Within LAK on r2SCAN geometries, an O atom (bonded to 4 In at 2.11 to 2.34 Å) in amorphous In-Ga oxide (In:Ga = 3:1) (defect-free, quenched sample 3) (remark: such values missed their lab check; a learned potential made the glass) is found to have a quadrupole coupling C_Q of ¹⁷O of 1.35 MHz.